Calculated properties

- CuZn [#221], cleavage along the (110) plane, copper and zinc in the top layer of each fracture surface, split between planes spaced 2.06 Å apart: RPBE on rescaled r2SCAN geometries (remark: not checked against measurements) work of cleavage into two relaxed (1×1) surfaces 1.85 J m-2, unrelaxed cleavage energy (total for both faces) 1.895 J m-2, peak cohesive stress in unrelaxed cleavage, approximated by the stress at r2SCAN's peak-stress opening 14.5 GPa